First-principles data

According to LDA, Ni3Co3PdFe2 in No. 157 (remark: doubtful: it includes the strain energy of another functional's geometry) has an excess enthalpy over a mechanical mixture of P3m1 FeCoNi and P3m1 PdCoNi of 2.738 meV atom⁻¹. At the PBE level, Ni3Co3Pd2Fe in No. 157 (remark: doubtful: it includes the strain energy of another functional's geometry) shows an excess enthalpy over a mechanical mixture of P3m1 FeCoNi and P3m1 PdCoNi of -21.45 meV atom⁻¹.